DFT results

CuTe₂I (P2₁/c, #14), +4.5% shear strain between [001] and [010] / r2SCAN+D3(BJ) / hole mass (harmonic mean over directions) 0.658 m_e / energy relative to the unstrained cell 2.692 meV/atom / shear stress 0.610 GPa